Computed values

Formula, Case, Method, Remark, Result
low-density a-InGaZnO₄ (ρ = 5.24 g/cm³), "O atom (bonded to 2 Ga and 1 Zn at 1.81 to 1.92 Å), defect-free, quenched sample 5", DFT-r2SCAN, such values missed their lab check; a learned potential made the glass, ¹⁷O C_Q 5.61 MHz; asymmetry parameter of the nuclear quadrupole interaction 0.57
amorphous 1:1:4 indium-gallium-zinc oxide, "O atom (bonded to 1 Ga and 2 Zn; 3.50 Å from the defect) at an O vacancy (charge +2; the missing O was bonded to 1 In and 3 Zn; nearest metals Zn at 1.9 Å, Zn at 2.1 Å, In at 2.2 Å, Zn at 2.5 Å and Zn at 3.6 Å)", LAK on r2SCAN geometries, such values missed their lab check; a learned potential made the glass, ¹⁷O C_Q 4.04 MHz
amorphous In-Ga-Zn oxide (In:Ga:Zn = 5:1:6), "O atom (bonded to 2 In, 1 Ga and 1 Zn; 3.01 Å from the defect) at interstitial H (charge -1; as a hydroxyl; nearest metals In at 2.6 Å, In at 2.7 Å, In at 2.7 Å, Zn at 2.8 Å and Ga at 2.9 Å)", HSE06 on r2SCAN geometries, "such values missed their lab check; a learned potential made the glass; metals trap two of the electrons, and in HSE06 such forms are almost never as stable as charge +1; includes a lasting rearrangement of the glass", ¹⁷O C_Q 3.08 MHz
amorphous 2:1:1 indium-gallium-zinc oxide, "O atom (bonded to 3 In and 1 Zn; 3.82 Å from the defect) at an O vacancy (charge +2; the missing O was bonded to 2 In and 2 Zn; nearest metals Zn at 1.8 Å, Zn at 2.1 Å, In at 2.3 Å, In at 2.7 Å and Ga at 3.3 Å)", LAK on r2SCAN geometries, such values missed their lab check; a learned potential made the glass; includes a lasting rearrangement of the glass, ¹⁷O C_Q 3.46 MHz
amorphous In-Zn-O with In:Zn = 1:1, "O atom (bonded to 4 In; 2.35 Å from the defect) at an O vacancy (charge 0; the missing O was bonded to 4 In; nearest metals In at 1.9 Å, In at 2.1 Å, In at 2.2 Å, In at 2.4 Å and Zn at 3.5 Å)", DFT-r2SCAN, such values missed their lab check; a learned potential made the glass; it may ionize in a larger cell, ¹⁷O C_Q 2.33 MHz; asymmetry parameter of the nuclear quadrupole interaction 0.33
amorphous 1:2:1 indium-gallium-zinc oxide, "O atom (bonded to 2 Ga and 2 Zn; 2.49 Å from the defect) at an O vacancy holding one H (charge -1; as H on metal; the missing O was bonded to 1 In, 1 Ga and 1 Zn; nearest metals Ga at 1.7 Å, In at 2.1 Å, Zn at 2.5 Å, Ga at 2.9 Å and Ga at 3.1 Å)", DFT-r2SCAN, "such values missed their lab check; a learned potential made the glass; it may ionize in a larger cell; metals trap two of the electrons, and in HSE06 such forms are almost never as stable as charge +1", ¹⁷O C_Q -2.63 MHz; asymmetry parameter of the nuclear quadrupole interaction 0.50
amorphous In-Ga-Zn oxide (In:Ga:Zn = 3:1:2), "O atom (bonded to 1 In and 3 Zn; 2.83 Å from the defect) at interstitial H (charge -1; as a hydroxyl; nearest metals Zn at 2.3 Å, Zn at 2.5 Å, In at 2.8 Å, In at 2.8 Å and Zn at 2.9 Å)", DFT-r2SCAN, "such values missed their lab check; a learned potential made the glass; it may ionize in a larger cell; metals trap two of the electrons, and in HSE06 such forms are almost never as stable as charge +1", ¹⁷O C_Q 1.81 MHz; asymmetry parameter of the nuclear quadrupole interaction 0.56
amorphous Ga-Zn-O with Ga:Zn = 2:1, "O atom (bonded to 2 Ga and 1 Zn at 1.84 to 1.93 Å), defect-free, quenched sample 1", r2SCAN with semicore states, such values missed their lab check; a learned potential made the glass, ¹⁷O C_Q 5.41 MHz
amorphous 1:1:2 indium-gallium-zinc oxide, "O atom (bonded to 1 In and 2 Ga; 3.64 Å from the defect) at interstitial H (charge +1; as a hydroxyl; nearest metals Zn at 2.6 Å, In at 2.6 Å, In at 2.8 Å, Zn at 2.8 Å and Ga at 3.0 Å)", HSE06 on r2SCAN geometries, such values missed their lab check; a learned potential made the glass, ¹⁷O C_Q 5.11 MHz
amorphous In-Zn oxide (In:Zn = 5:1), "O atom (bonded to 4 In; 3.99 Å from the defect) at interstitial H (charge -1; as H on metal; nearest metals Zn at 1.6 Å, In at 1.9 Å, In at 2.9 Å, Zn at 3.1 Å and In at 3.5 Å)", DFT-r2SCAN, such values missed their lab check; a learned potential made the glass; usually not the lowest form at this charge, ¹⁷O C_Q -1.49 MHz; asymmetry parameter of the nuclear quadrupole interaction 0.53
amorphous 4:2:3 indium-gallium-zinc oxide, "O atom (bonded to 2 In and 2 Zn; 2.70 Å from the defect) at interstitial H (charge -1; as H on metal; nearest metals Zn at 1.8 Å, In at 1.9 Å, Zn at 3.0 Å, Zn at 3.1 Å and In at 3.2 Å)", LAK on r2SCAN geometries, such values missed their lab check; a learned potential made the glass; usually not the lowest form at this charge, ¹⁷O C_Q -1.22 MHz
amorphous In-Ga-Zn oxide (In:Ga:Zn = 2:2:1), "O atom (bonded to 3 In; 3.95 Å from the defect) at interstitial H (charge -1; as H on metal; nearest metals In at 1.8 Å, In at 2.0 Å, Ga at 2.8 Å, In at 3.1 Å and Zn at 3.2 Å)", LAK on r2SCAN geometries, such values missed their lab check; a learned potential made the glass; usually not the lowest form at this charge, ¹⁷O C_Q 4.28 MHz
amorphous In-Ga-O with In:Ga = 1:1, "O atom (bonded to 2 In and 1 Ga; 2.67 Å from the defect) at interstitial H (charge +1; as a hydroxyl; nearest metals Ga at 2.4 Å, In at 2.6 Å, In at 2.6 Å, In at 2.9 Å and In at 3.2 Å)", HSE06 on r2SCAN geometries, such values missed their lab check; a learned potential made the glass, ¹⁷O C_Q 6.52 MHz
amorphous Ga-Zn oxide (Ga:Zn = 5:1), "O atom (bonded to 3 Ga; 3.75 Å from the defect) at interstitial H (charge +1; as a hydroxyl; nearest metals Ga at 2.3 Å, Ga at 2.4 Å, Zn at 2.4 Å, Ga at 2.7 Å and Ga at 2.8 Å)", DFT-r2SCAN, such values missed their lab check; a learned potential made the glass, ¹⁷O C_Q 5.70 MHz; asymmetry parameter of the nuclear quadrupole interaction 0.47
amorphous In-Ga-Zn oxide (In:Ga:Zn = 3:1:1), "O atom (bonded to 3 In and 1 Ga; 2.86 Å from the defect) at an O vacancy holding one H (charge +1; as H on metal; the missing O was bonded to 2 In and 1 Ga; nearest metals Ga at 1.6 Å, In at 2.2 Å, In at 2.6 Å, In at 3.2 Å and In at 3.6 Å)", HSE06 on r2SCAN geometries, such values missed their lab check; a learned potential made the glass, ¹⁷O C_Q -1.92 MHz
amorphous In-Ga-O with In:Ga = 1:2, "O atom (bonded to 1 In and 2 Ga; 2.61 Å from the defect) at interstitial H (charge +1; as a hydroxyl; nearest metals Ga at 2.4 Å, Ga at 2.4 Å, Ga at 2.7 Å, Ga at 2.8 Å and Ga at 3.0 Å)", DFT-r2SCAN, such values missed their lab check; a learned potential made the glass; includes a lasting rearrangement of the glass, ¹⁷O C_Q 5.08 MHz; asymmetry parameter of the nuclear quadrupole interaction 0.55
In₂O₃ with an amorphous structure, "O atom (bonded to 3 In; 3.86 Å from the defect) at an O vacancy holding one H (charge -1; as H on metal; the missing O was bonded to 3 In; nearest metals In at 1.4 Å, In at 1.9 Å, In at 2.3 Å, In at 3.1 Å and In at 3.8 Å)", DFT-r2SCAN, "such values missed their lab check; a learned potential made the glass; metals trap two of the electrons, and in HSE06 such forms are almost never as stable as charge +1", ¹⁷O C_Q 4.01 MHz; asymmetry parameter of the nuclear quadrupole interaction 0.27
amorphous In-Ga-Zn oxide (In:Ga:Zn = 10:1:1), "O atom (bonded to 2 In and 2 Zn; 3.56 Å from the defect) at an O vacancy holding two H (charge +2; as one H on metal and a hydroxyl; the missing O was bonded to 3 In and 1 Zn; nearest metals In at 1.9 Å, In at 2.3 Å, Zn at 2.6 Å, In at 2.8 Å and In at 3.4 Å)", HSE06 on r2SCAN geometries, such values missed their lab check; a learned potential made the glass, ¹⁷O C_Q 2.24 MHz
amorphous 1:3:2 indium-gallium-zinc oxide, "O atom (bonded to 1 Ga and 2 Zn; 3.15 Å from the defect) at interstitial H (charge -1; as a hydroxyl; nearest metals Zn at 2.5 Å, In at 2.7 Å, Ga at 2.8 Å, In at 2.8 Å and In at 3.0 Å)", DFT-r2SCAN, "such values missed their lab check; a learned potential made the glass; metals trap two of the electrons, and in HSE06 such forms are almost never as stable as charge +1; includes a lasting rearrangement of the glass; the sign means little, as η is near 1", ¹⁷O C_Q 5.18 MHz; asymmetry parameter of the nuclear quadrupole interaction 0.96
amorphous 1:4:1 indium-gallium-zinc oxide, "O atom (bonded to 4 Ga; 3.94 Å from the defect) at an O vacancy holding one H (charge -1; as H on metal; the missing O was bonded to 3 Ga; nearest metals Ga at 1.5 Å, Ga at 1.6 Å, Ga at 2.1 Å, Ga at 2.7 Å and Ga at 3.4 Å)", LAK on r2SCAN geometries, "such values missed their lab check; a learned potential made the glass; metals trap two of the electrons, and in HSE06 such forms are almost never as stable as charge +1", ¹⁷O C_Q 4.20 MHz
amorphous In-Zn-O with In:Zn = 2:1, "O atom (bonded to 2 In and 2 Zn; to 2 In and 1 Zn without the defect; 3.77 Å from the defect) at interstitial H (charge +1; as a hydroxyl; nearest metals Zn at 2.7 Å, In at 2.7 Å, In at 2.9 Å, Zn at 3.0 Å and In at 3.2 Å)", LAK on r2SCAN geometries, such values missed their lab check; a learned potential made the glass, ¹⁷O C_Q -1.71 MHz
amorphous 5:1:3 indium-gallium-zinc oxide, "O atom (bonded to 4 In; 3.94 Å from the defect) at interstitial H (charge -1; as a hydroxyl; nearest metals Zn at 2.4 Å, In at 2.6 Å, In at 2.7 Å, In at 2.7 Å and In at 2.8 Å)", LAK on r2SCAN geometries, "such values missed their lab check; a learned potential made the glass; it may ionize in a larger cell; metals trap two of the electrons, and in HSE06 such forms are almost never as stable as charge +1", ¹⁷O C_Q 0.52 MHz
Ga₂O₃ with an amorphous structure, "O atom (bonded to 3 Ga at 1.85 to 1.90 Å) (the lower in coupling of 2 such), defect-free, quenched sample 1", r2SCAN with semicore states, such values missed their lab check; a learned potential made the glass, ¹⁷O C_Q 5.15 MHz
amorphous In-Zn-O with In:Zn = 1:3, "O atom (bonded to 1 In and 3 Zn; 3.86 Å from the defect) at interstitial H (charge +1; as a hydroxyl; nearest metals Zn at 2.5 Å, Zn at 2.5 Å, Zn at 2.6 Å, Zn at 2.6 Å and Zn at 2.6 Å)", LAK on r2SCAN geometries, such values missed their lab check; a learned potential made the glass; includes a lasting rearrangement of the glass, ¹⁷O C_Q -2.38 MHz
amorphous In-Ga-O with In:Ga = 2:1, "O atom (bonded to 1 In and 2 Ga at 1.85 to 2.21 Å), defect-free, quenched sample 1", DFT-r2SCAN, such values missed their lab check; a learned potential made the glass, ¹⁷O C_Q 5.54 MHz; asymmetry parameter of the nuclear quadrupole interaction 0.29
amorphous 4:1:1 indium-gallium-zinc oxide, "O atom (bonded to 2 In and 1 Ga; 2.68 Å from the defect) at interstitial H (charge -1; as H on metal; nearest metals In at 1.9 Å, In at 2.0 Å, Ga at 2.8 Å, In at 3.0 Å and In at 3.1 Å)", HSE06 on r2SCAN geometries, such values missed their lab check; a learned potential made the glass; usually not the lowest form at this charge, ¹⁷O C_Q 5.30 MHz